Computed values

With HSE06 on r2SCAN geometries, we obtain for a Ga atom (bonded to 5 O; 2.46 Å from the defect) at an O vacancy (charge +2; the missing O was bonded to 3 Ga; nearest metals Ga at 2.4 Å, Ga at 2.5 Å, Ga at 2.6 Å, Ga at 3.5 Å and Ga at 3.5 Å) in a-Ga2O3 (remark: such values missed their lab check; a learned potential made the glass; includes a lasting rearrangement of the glass) a nuclear quadrupole coupling constant C_Q of ⁷¹Ga of 23.5 MHz.
With HSE06 on r2SCAN geometries, we obtain for a Ga atom (bonded to 5 O; 3.72 Å from the defect) at an O vacancy holding two H (charge 0; as two H on metals; the missing O was bonded to 3 Ga; nearest metals Ga at 1.6 Å, Ga at 2.0 Å, Ga at 2.1 Å, Ga at 3.5 Å and Ga at 3.5 Å) in gallium zinc oxide (amorphous, 5 Ga per 1 Zn) (remark: such values missed their lab check; a learned potential made the glass) a nuclear quadrupole coupling constant C_Q of ⁷¹Ga of 12.1 MHz.
Calculations on a Ga atom (bonded to 5 O; 3.82 Å from the defect) at interstitial H (charge -1; as H on metal; nearest metals Zn at 1.7 Å, In at 2.1 Å, Zn at 2.9 Å, Ga at 3.0 Å and In at 3.2 Å) in a-InGaZnO4 with LAK on r2SCAN geometries (remark: such values missed their lab check; a learned potential made the glass; usually not the lowest form at this charge; includes a lasting rearrangement of the glass) yield a nuclear quadrupole coupling constant C_Q of ⁷¹Ga of -6.9 MHz.
Calculations on a Ga atom (neighbours O at 1.86, 1.99, 1.99 and 2.17 Å; H at 1.63 Å; nearest metal Zn at 2.91 Å; 1.63 Å from the defect) at interstitial H (charge -1; as H on metal; nearest metals Ga at 1.6 Å, Zn at 1.8 Å, Zn at 2.8 Å, Ga at 2.9 Å and Ga at 2.9 Å) in gallium zinc oxide (amorphous, 1 Ga per 2 Zn) with HSE06 on r2SCAN geometries (remark: such values missed their lab check; a learned potential made the glass; usually not the lowest form at this charge) yield a nuclear quadrupole coupling constant C_Q of ⁷¹Ga of -33.3 MHz and an EFG asymmetry parameter η of 0.58.
Calculations on a Ga atom (bonded to 5 O; 3.03 Å from the defect) at interstitial H (charge +1; as a hydroxyl; nearest metals Ga at 2.5 Å, In at 2.7 Å, Zn at 2.7 Å, In at 2.9 Å and Ga at 2.9 Å) in amorphous oxide with a metal composition of In:Ga:Zn = 1:2:1 with LAK on r2SCAN geometries (remark: such values missed their lab check; a learned potential made the glass) yield a nuclear quadrupole coupling constant C_Q of ⁷¹Ga of 13.1 MHz.
With LAK on r2SCAN geometries, we obtain for a Ga atom (bonded to 4 O at 1.83 to 1.91 Å) in amorphous oxide with a metal composition of In:Ga:Zn = 1:3:6 (melt-quench model no. 1, without defects) (remark: such values missed their lab check; a learned potential made the glass) a nuclear quadrupole coupling constant C_Q of ⁷¹Ga of 21.3 MHz.
Calculations on a Ga atom (bonded to 5 O at 1.88 to 2.31 Å) in amorphous oxide with a metal composition of In:Ga:Zn = 2:2:1 (melt-quench model no. 6, without defects) with LAK on r2SCAN geometries (remark: such values missed their lab check; a learned potential made the glass) yield a nuclear quadrupole coupling constant C_Q of ⁷¹Ga of -10.3 MHz.
Calculations on a Ga atom (bonded to 5 O; 3.74 Å from the defect) at an O vacancy holding one H (charge -1; as H on metal; the missing O was bonded to 3 Ga; nearest metals Ga at 1.5 Å, Ga at 1.6 Å, Ga at 2.1 Å, Ga at 2.7 Å and Ga at 3.4 Å) in amorphous oxide with a metal composition of In:Ga:Zn = 1:4:1 with LAK on r2SCAN geometries (remark: such values missed their lab check; a learned potential made the glass; metals trap two of the electrons, and in HSE06 such forms are almost never as stable as charge +1) yield a nuclear quadrupole coupling constant C_Q of ⁷¹Ga of 16.2 MHz.
With LAK on r2SCAN geometries, we obtain for a Ga atom (bonded to 4 O; 2.96 Å from the defect) at interstitial H (charge -1; as H on metal; nearest metals In at 1.7 Å, In at 2.1 Å, Zn at 2.9 Å, Ga at 3.0 Å and In at 3.1 Å) in amorphous oxide with a metal composition of In:Ga:Zn = 4:2:3 (remark: such values missed their lab check; a learned potential made the glass; usually not the lowest form at this charge) a nuclear quadrupole coupling constant C_Q of ⁷¹Ga of 18.2 MHz.
Calculations on a Ga atom (bonded to 4 O; 3.17 Å from the defect) at an O vacancy holding one H (charge -1; as H on metal; the missing O was bonded to 2 In and 1 Ga; nearest metals In at 1.8 Å, In at 2.2 Å, Ga at 2.9 Å, Ga at 3.2 Å and Ga at 3.2 Å) in indium gallium oxide (amorphous, 2 In per 1 Ga) with LAK on r2SCAN geometries (remark: such values missed their lab check; a learned potential made the glass; it may ionize in a larger cell; metals trap two of the electrons, and in HSE06 such forms are almost never as stable as charge +1) yield a nuclear quadrupole coupling constant C_Q of ⁷¹Ga of 27.1 MHz.
Calculations on a Ga atom (bonded to 4 O; 2.71 Å from the defect) at an O vacancy (charge +2; the missing O was bonded to 2 In and 1 Ga; nearest metals Ga at 2.5 Å, In at 2.5 Å, In at 2.6 Å, Ga at 2.7 Å and In at 3.4 Å) in amorphous In-Ga oxide (In:Ga = 1:1) with LAK on r2SCAN geometries (remark: such values missed their lab check; a learned potential made the glass; the sign means little, as η is near 1) yield a nuclear quadrupole coupling constant C_Q of ⁷¹Ga of 14.2 MHz.
Calculations on a Ga atom (bonded to 4 O at 1.76 to 1.87 Å) in gallium zinc oxide (amorphous, 2 Ga per 1 Zn) (melt-quench model no. 1, without defects) with LAK on r2SCAN geometries (remark: such values missed their lab check; a learned potential made the glass; the sign means little, as η is near 1) yield a nuclear quadrupole coupling constant C_Q of ⁷¹Ga of -19.4 MHz.
With HSE06 on r2SCAN geometries, we obtain for a Ga atom (bonded to 5 O; 3.84 Å from the defect) at interstitial H (charge +1; as a hydroxyl; nearest metals Ga at 2.4 Å, Ga at 2.6 Å, In at 2.7 Å, Ga at 2.9 Å and Ga at 3.6 Å) in indium gallium oxide (amorphous, 1 In per 5 Ga) (remark: such values missed their lab check; a learned potential made the glass) a nuclear quadrupole coupling constant C_Q of ⁷¹Ga of -21.9 MHz.
With HSE06 on r2SCAN geometries, we obtain for a Ga atom (with a share of the trapped electrons; neighbours O at 1.84, 1.86 and 1.91 Å; nearest metal Ga at 2.59 Å; 1.44 Å from the defect) at an O vacancy (charge 0; the missing O was bonded to 2 Ga and 1 Zn; nearest metals Ga at 1.4 Å, Ga at 1.6 Å, Zn at 1.7 Å, Zn at 3.3 Å and Zn at 3.4 Å) in gallium zinc oxide (amorphous, 1 Ga per 5 Zn) (remark: such values missed their lab check; a learned potential made the glass) a nuclear quadrupole coupling constant C_Q of ⁷¹Ga of 16.5 MHz and an EFG asymmetry parameter η of 0.37.
With LAK on r2SCAN geometries, we obtain for a Ga atom (bonded to 4 O; 2.97 Å from the defect) at interstitial H (charge -1; as H on metal; nearest metals Ga at 1.5 Å, Zn at 2.5 Å, In at 2.5 Å, Ga at 3.0 Å and Zn at 3.4 Å) in amorphous oxide with a metal composition of In:Ga:Zn = 1:3:2 (remark: such values missed their lab check; a learned potential made the glass; usually not the lowest form at this charge) a nuclear quadrupole coupling constant C_Q of ⁷¹Ga of -19.1 MHz.
Calculations on a Ga atom (bonded to 4 O at 1.83 to 1.85 Å) in amorphous oxide with a metal composition of In:Ga:Zn = 2:3:1 (melt-quench model no. 1, without defects) with r2SCAN with semicore states (remark: such values missed their lab check; a learned potential made the glass) yield a nuclear quadrupole coupling constant C_Q of ⁷¹Ga of 14.2 MHz.
Calculations on a Ga atom (bonded to 4 O; 3.53 Å from the defect) at an O vacancy holding one H (charge -1; as H on metal; the missing O was bonded to 3 In; nearest metals In at 1.8 Å, In at 1.9 Å, In at 2.1 Å, Ga at 3.5 Å and In at 3.7 Å) in amorphous oxide with a metal composition of In:Ga:Zn = 3:1:1 with DFT-r2SCAN (remark: such values missed their lab check; a learned potential made the glass; it may ionize in a larger cell; metals trap two of the electrons, and in HSE06 such forms are almost never as stable as charge +1) yield a nuclear quadrupole coupling constant C_Q of ⁷¹Ga of -21.9 MHz and an EFG asymmetry parameter η of 0.36.
Calculations on a Ga atom (bonded to 4 O; 2.53 Å from the defect) at interstitial H (charge -1; as H on metal; nearest metals Zn at 1.7 Å, Zn at 1.7 Å, Ga at 2.5 Å, Zn at 3.0 Å and Ga at 3.2 Å) in amorphous In-Ga-Zn oxide (In:Ga:Zn = 1:1:2) with LAK on r2SCAN geometries (remark: such values missed their lab check; a learned potential made the glass; usually not the lowest form at this charge) yield a nuclear quadrupole coupling constant C_Q of ⁷¹Ga of -25.4 MHz.
Calculations on a Ga atom (bonded to 5 O; to 6 O without the defect; 3.71 Å from the defect) at an O vacancy (charge 0; the missing O was bonded to 1 In and 2 Ga; nearest metals Ga at 1.4 Å, Ga at 2.0 Å, In at 2.1 Å, Ga at 3.4 Å and Ga at 3.4 Å) in amorphous In-Ga oxide (In:Ga = 1:2) with DFT-r2SCAN (remark: such values missed their lab check; a learned potential made the glass; the sign means little, as η is near 1) yield a nuclear quadrupole coupling constant C_Q of ⁷¹Ga of 15.8 MHz and an EFG asymmetry parameter η of 0.90.
With LAK on r2SCAN geometries, we obtain for a Ga atom (bonded to 4 O; 3.40 Å from the defect) at interstitial H (charge -1; as H on metal; nearest metals Zn at 1.6 Å, Zn at 1.7 Å, Ga at 3.1 Å, In at 3.3 Å and In at 3.3 Å) in amorphous oxide with a metal composition of In:Ga:Zn = 3:1:2 (remark: such values missed their lab check; a learned potential made the glass; usually not the lowest form at this charge) a nuclear quadrupole coupling constant C_Q of ⁷¹Ga of 10.6 MHz.
With DFT-r2SCAN, we obtain for a Ga atom (neighbours O at 1.89, 1.90, 2.02 and 2.02 Å; H at 1.68 Å; nearest metal Zn at 2.72 Å; 1.68 Å from the defect) at interstitial H (charge -1; as H on metal; nearest metals Ga at 1.7 Å, Zn at 2.0 Å, Zn at 2.4 Å, Zn at 2.8 Å and Zn at 3.2 Å) in amorphous In-Ga-Zn oxide (In:Ga:Zn = 2:1:3) (remark: such values missed their lab check; a learned potential made the glass; usually not the lowest form at this charge) a nuclear quadrupole coupling constant C_Q of ⁷¹Ga of 25.9 MHz and an EFG asymmetry parameter η of 0.39.
Calculations on a Ga atom (bonded to 4 O at 1.87 Å) in amorphous oxide with a metal composition of In:Ga:Zn = 2:1:1 (melt-quench model no. 7, without defects) with LAK on r2SCAN geometries (remark: such values missed their lab check; a learned potential made the glass) yield a nuclear quadrupole coupling constant C_Q of ⁷¹Ga of 14.3 MHz.
With HSE06 on r2SCAN geometries, we obtain for a Ga atom (bonded to 4 O; 3.93 Å from the defect) at an O vacancy (charge 0; the missing O was bonded to 1 In, 1 Ga and 1 Zn; nearest metals In at 1.1 Å, Zn at 1.8 Å, Ga at 2.9 Å, Zn at 3.1 Å and Zn at 3.3 Å) in amorphous oxide with a metal composition of In:Ga:Zn = 1:1:4 (remark: such values missed their lab check; a learned potential made the glass) a nuclear quadrupole coupling constant C_Q of ⁷¹Ga of -15.6 MHz.
Calculations on a Ga atom (bonded to 4 O; 2.71 Å from the defect) at an O vacancy holding one H (charge -1; as H on metal; the missing O was bonded to 3 In and 1 Ga; nearest metals In at 1.6 Å, In at 1.7 Å, In at 2.5 Å, In at 3.3 Å and In at 3.4 Å) in amorphous oxide with a metal composition of In:Ga:Zn = 4:1:1 with HSE06 on r2SCAN geometries (remark: such values missed their lab check; a learned potential made the glass; it may ionize in a larger cell; metals trap two of the electrons, and in HSE06 such forms are almost never as stable as charge +1) yield a nuclear quadrupole coupling constant C_Q of ⁷¹Ga of 22.8 MHz.